BSbO4 [I41/amd] / HSE06@PBE / computed bandgap energy: 3.56 eV
(11-20) NaAlSSe surface [R3m, no. 160], 5.4 Å film / PBE0@PBE / computed bandgap energy: 3.42 eV
(11-20) HgSnN2 surface [P3m1, no. 156], 5.3 Å film / DFT (PBEsol) / specific surface energy: 0.93 J/m2
ZrVN2 [R-3m] / DFT-LDA / mean density of states in a window of roughly ±0.2 eV centred on E_F: 0.500 states/eV per atom / ⟨v_F⟩: 4.323 10⁵ m/s
zinc-blende TiC [F-43m], B substituting for C, 1 in 16 / HSE03 (remark: doubtful) / total spin moment m_s of the cell: 0.495 μ_B / largest local magnetic moment (spin contribution): 0.107 μ_B
LiNb2O5 [Pmmn, no. 59] / DFT (r2SCAN) / computed bandgap energy: 0.00 eV
(10-10) HfMnGe surface [P-62m, no. 189], 22.6 Å film / DFT (PBEsol) / mean density of states in a window of roughly ±0.2 eV centred on E_F: 0.895 states/eV per atom / largest local magnetic moment (spin contribution): 2.756 μ_B
calcite-type gallium borate, neutral B vacancy, 40-atom cell / DFT-LDA / total spin moment m_s of the cell: 3 μ_B / largest local magnetic moment (spin contribution): 0.514 μ_B
Ga5P2Sb3 [Imm2] / DFT-LDA / V/N: 24.5 Å^3/atom
(001) pyrite-type copper disulfide surface, 11.4 Å film / DFT-LDA / mean density of states in a window of roughly ±0.2 eV centred on E_F: 0.468 states/eV per atom
BaTi2As2O [P4/mmm], neutral Ti-on-As antisite, 24-atom cell / DFT (PBE) / mean outward relaxation of the nearest neighbours around the defect: -0.078 Å / maximum displacement of a host atom from its unrelaxed position: 0.226 Å
cobalt antimony sulfide (CoSbS) [P213, no. 198], P-on-S substitution, 1 in 16 / DFT (PBEsol) / substitution energy: 0.69 eV